K₄Cd₄As₂BiSb (space group I4mm, #107); HSE06 hybrid DFT; heat of formation: -0.46 eV atom⁻¹